DFT results

compound  symmetry  system  method  remark  result
Mg5ZnO6  P-6m2  -1% biaxial strain in the (11-20) plane  DFT-r2SCAN  -  atomic volume 11 Å3/atom
Mo2GaC  P-6m2  -  PET-OMAD-S (machine-learned potential)  -  bulk modulus 213 GPa
chalcopyrite AgAlS2  -  -  PET-OMAD-S (machine-learned potential)  -  frequency of the lowest Γ-point optical mode (negative values denote imaginary frequencies) 34.67 cm⁻¹; orientation-averaged phonon thermal conductivity at room temperature 1.163 W/(m K); phonon thermal conductivity κ_ph in the plane normal to c at room temperature 1.169 W/(m K); lattice thermal conductivity κ_L along c at room temperature 1.151 W/(m K); κ_l,avg (300 K, no isotope scattering) 1.167 W/(m K)
RbTlHgS2  P2/c  -  DFT-PBEsol  -  atomic volume 33 Å3/atom
Ca2SiSe2S2  Cc  -  DFT-HSE06  -  calculated E_gap 3.8 eV
Ta4TiCN4  P3m1  -  DFT-r2SCAN  -  net magnetization 0.0 μB/atom
LiTiPdTl  F-43m  -  SCAN  -  atomic volume 16 Å3/atom
Lu2Mn3NiGe4  C222  -  MACE-MPA-0 (machine-learned potential)  -  E_form -0.5 eV atom⁻¹
TaHfC  P-1  -  DFT-HSE06  doubtful: this method may have relaxed the cell to another structure than the given one  average DOS within approximately ±0.4 eV of the Fermi level 0.380 states/eV per atom
CsSnH  Ama2  +0.75% shear deformation between [010] and [100]  DFT-HSE06  without LO-TO splitting  highest optical phonon frequency at Γ 1571 cm⁻¹
Na3Li2InO4  C2  -  DFT-HSE06  -  atomic volume 14 Å3/atom
RuAl7  P4/mmm  -  vdW-DF  -  atomic volume 16 Å3/atom